Calculated properties

## Ga₂B₃As₃Sb₂ (Imm2)
PET-OMat-S (machine-learned potential) results
lowest zone-centre optic mode frequency (negative when imaginary): 33.53 cm⁻¹

## GeC (germanium carbide) (P3m1), at 20 GPa
PET-OMat-S (machine-learned potential) results
lowest zone-centre optic mode frequency (negative when imaginary): 99.30 cm⁻¹

## ZrAg₂MgSe₄ (I4̄)
HSE12s results
lowest zone-centre optic mode frequency (negative when imaginary): 31.81 cm⁻¹

## SrVMnP2 (I-4m2)
DFT-r2SCAN results
remark: doubtful: the run may have ended in a false, metastable or unconverged electronic or spin state
lowest zone-centre optic mode frequency (negative when imaginary): -450.5 cm⁻¹

## Zn₂BeSSe₂ (Imm2)
PET-OMAD-S (machine-learned potential) results
lowest zone-centre optic mode frequency (negative when imaginary): 66.64 cm⁻¹

## Ti2HfC (P63/mmc)
DFT-r2SCAN results
lowest zone-centre optic mode frequency (negative when imaginary): 32.92 cm⁻¹

## TaLaBa₂O₆ (Pmm2)
DFT-PBEsol results
lowest zone-centre optic mode frequency (negative when imaginary): 32.49 cm⁻¹
mean electronic dielectric constant ε_∞: 4.215
directionally averaged long-wavelength refractive index: 2.053

## Ta₄Li₃CsSe₁₂ (Im3̄)
MACE-MPA-0 (machine-learned potential) results
lowest zone-centre optic mode frequency (negative when imaginary): -60.69 cm⁻¹

## La₂ZnMgGe₂ (Immm)
PET-MAD-S 1.6 (machine-learned potential) results
lowest zone-centre optic mode frequency (negative when imaginary): 64.87 cm⁻¹

## Co₇Ge (Fm3̄m)
SevenNet-l3i5 (machine-learned potential) results
lowest zone-centre optic mode frequency (negative when imaginary): 76.34 cm⁻¹

## Ac₂OH₄ (R3̄m)
DFT-PBEsol results
lowest zone-centre optic mode frequency (negative when imaginary): 70.81 cm⁻¹
mean electronic dielectric constant ε_∞: 6.044
directionally averaged long-wavelength refractive index: 2.458
birefringence Δn (n_e − n_o): -0.013

## Sc₂AgAsSe₂ (I4̄m2)
WC results
lowest zone-centre optic mode frequency (negative when imaginary): 12.15 cm⁻¹

## Be₄RbAs₃ (P4/mmm)
PET-OMAD-S (machine-learned potential) results
lowest zone-centre optic mode frequency (negative when imaginary): 69.45 cm⁻¹

## Ca2MnCl6 (R-3)
BEEF-vdW results
lowest zone-centre optic mode frequency (negative when imaginary): 54.19 cm⁻¹

## Ir₆CrV (P4/mmm)
DFT (LDA) results
lowest zone-centre optic mode frequency (negative when imaginary): 108.5 cm⁻¹

## GaPt₂Li₂ (Immm)
PET-MAD-S 1.6 (machine-learned potential) results
lowest zone-centre optic mode frequency (negative when imaginary): 60.20 cm⁻¹

## C₆H₁₄N₂Te₁₀ (P1̄)
r2SCAN+D4 results
lowest zone-centre optic mode frequency (negative when imaginary): 30.45 cm⁻¹
mean electronic dielectric constant ε_∞: 7.290
directionally averaged long-wavelength refractive index: 2.700

## NiRbO₆I (P312)
PBEsol+U results
lowest zone-centre optic mode frequency (negative when imaginary): 69.57 cm⁻¹

## RhCoTa₄ (F4̄3m)
DFT-PBEsol results
remark: not the ground state; doubtful
lowest zone-centre optic mode frequency (negative when imaginary): -40.42 cm⁻¹

## Ge₃SnS₂Se₂ (Pmm2)
MACE-MPA-0 (machine-learned potential) results
lowest zone-centre optic mode frequency (negative when imaginary): -115.2 cm⁻¹

## Li2CaAsP (I4mm)
PET-MAD-S 1.6 (machine-learned potential) results
lowest zone-centre optic mode frequency (negative when imaginary): 120.7 cm⁻¹

## C₆H₃F₃ (C2/c)
r2SCAN+D3(BJ) results
lowest zone-centre optic mode frequency (negative when imaginary): 25.09 cm⁻¹

## YAgS₂O₈ (C2/m)
MACE-MPA-0 (machine-learned potential) results
remark: doubtful: it relaxed to a cell whose proportions differ from the given one's by over 8%
lowest zone-centre optic mode frequency (negative when imaginary): 30.44 cm⁻¹

## In₃PdIrNb₃ (P6̄)
SevenNet-l3i5 (machine-learned potential) results
lowest zone-centre optic mode frequency (negative when imaginary): -34.21 cm⁻¹

## ZnCu₂Au₆ (Fmmm)
DFT-PBEsol results
lowest zone-centre optic mode frequency (negative when imaginary): 58.26 cm⁻¹

## Zr₆TiLa (P6̄m2)
MACE-MPA-0 (machine-learned potential) results
lowest zone-centre optic mode frequency (negative when imaginary): 25.81 cm⁻¹

## TiZrCN (P4/mmm)
PET-OMAD-S (machine-learned potential) results
lowest zone-centre optic mode frequency (negative when imaginary): 240.5 cm⁻¹

## SiZr₃SnO₁₀ (R3m)
MACE-MPA-0 (machine-learned potential) results
lowest zone-centre optic mode frequency (negative when imaginary): -314.0 cm⁻¹

## Ni₂NbTi₃ (P4/mmm)
DFT-PBEsol results
lowest zone-centre optic mode frequency (negative when imaginary): 96.30 cm⁻¹

## C₃₂H₁₆O₆ (P2₁/c), at 2 GPa
HSE06+D3(BJ) results
lowest zone-centre optic mode frequency (negative when imaginary): 23.44 cm⁻¹

## Ni2PtCu4Al3 (P3m1)
MACE-MPA-0 (machine-learned potential) results
lowest zone-centre optic mode frequency (negative when imaginary): 66.82 cm⁻¹

## B₂Al₄N₅As (P3m1)
PET-OMat-S (machine-learned potential) results
lowest zone-centre optic mode frequency (negative when imaginary): 51.64 cm⁻¹